When Cu at the Σ3 (111)[1-10] symmetric tilt grain boundary (coherent twin) in fcc Ir (substituting for Ir, 5.21 solute atoms per nm²) is calculated with r2SCAN meta-GGA, the minimum Cu–Ir separation is 2.70 Å, the QTAIM (Bader) atomic charge of the Cu solute is 0.37 e and the change in grain boundary normal expansion with respect to the clean boundary is -0.06 Å.